Simulation summary

NbRu$_{5}$Si$_{4}$ (space group P4/mmm) by PBEsol => cell volume per atom 12.9 Å^3/atom
Mg2Cd5HgS8 (space group Fmm2) by HSE06 => cell volume per atom 24.8 Å^3/atom